{"formula": "orthorhombic Hf2CoSn3", "sg": "Cmmm, no. 65", "xc": "DFT (r2SCAN)", "remark": "without LO-TO splitting", "top zone-centre optical mode [cm-1]": 215}